Simulation summary

## IrCu3 in P4/nmm
r2SCAN results
shear modulus: 85 GPa
Young's modulus: 223 GPa

## NiP₂ in Pbca, No. 61
r2SCAN results
density: 4.90 g/cm³
energy above competing phases: -55 meV/atom
cohesive energy: 4.24 eV/atom
states at Fermi level: 0.05 per eV per atom
measured: NiP2 (C2/c): density = 4.576 g/cm³ (x-ray)

## Al₂Rh₃ in I4/mmm, No. 139
r2SCAN results
formation energy: -0.9 eV/atom

## OSb₁₈Si₆Ti₃₀ in P6̄2m, No. 189, no spin
r2SCAN results
formation energy: -0.7 eV/atom

## Th2ZrN3 in P-3m1
r2SCAN results
shear modulus: 108 GPa
Young's modulus: 274 GPa

## B₄YZr in P6/mmm, No. 191
r2SCAN results
density: 5.55 g/cm³
energy above competing phases: -6 meV/atom
cohesive energy: 6.61 eV/atom
states at Fermi level: 0.23 per eV per atom

## Au₃Co₂Nb₃ in Pmma, No. 51
r2SCAN results
volume: 16 Å³/atom

## Ag₂As₃O₁₂TlZn₂ in C2/c, No. 15
r2SCAN results
magnetic moment: 0.0 μB/atom

## FeGe₁₆O₄₈PSi₆ in P1, No. 1
HSE06 results
calculated band gap: 4.9 eV

## Nb2O5 in C2/c
HSE06 results
calculated least direct gap: 4.55 eV
calculated band gap with spin-orbit coupling: 3.75 eV
density: 4.56 g/cm³
energy above competing phases: -75 meV/atom
measured: density = 5.29 g/cm³ (B, X-ray); Nb2O5 (orthorhombic, Pbam): band gap = 3.5 eV; Nb2O5 (phase not stated): band gap = 3.48 eV

## CaHfLu₂Se₆ in C2, No. 5
r2SCAN results
density: 6.35 g/cm³
energy above competing phases: 68 meV/atom
cohesive energy: 5.14 eV/atom

## NdCoSi2 in Cmcm
r2SCAN results
density: 6.29 g/cm³
energy above competing phases: -21 meV/atom
states at Fermi level: 0.47 per eV per atom

## La₂₃O₄₈Tc in Pm, No. 6, (011) slab
r2SCAN results
remark: perhaps lowered by a distortion
surface energy: 0.6 J/m2

## PbSe₃Sr₃Te in Pm3̄m, No. 221
r2SCAN+rVV10 results
magnetic moment: 0.0 μB/atom

## BaCu₂NiSr in Cmcm, No. 63
r2SCAN results
shear modulus: 15 GPa
Young's modulus: 35 GPa

## Se₂TiZr₂ in I4/mmm, No. 139
r2SCAN+rVV10 results
volume: 21 Å³/atom